Calculated properties

Si-face 3C-SiC(111) with mixed F/H/NH2 termination (1/3 ML each) under −3% strain by VASP (PBE) (remark: counted from the hydrogen-terminated face) => surface stress increment -0.397 N/m
(111)-oriented diamond with hydrogen surface termination by our DFT code (LDA) (remark: counted from the hydrogen-terminated face) => surface stress increment 0.000 N/m
Si(111) with an overlayer of F by our DFT code (LDA) (remark: counted from the hydrogen-terminated face) => surface stress increment -0.375 N/m
Si(111) with mixed Cl/F/NC termination (1/3 ML each) under +3% strain by our DFT code (LDA) (remark: counted from the hydrogen-terminated face) => surface stress increment -0.0995 N/m